Computed values

Calculations on beta-silicon nitride with LDA (remark: doubtful: it includes the strain energy of another functional's geometry) yield a ΔE relative to P31c of -2.31 meV atom⁻¹.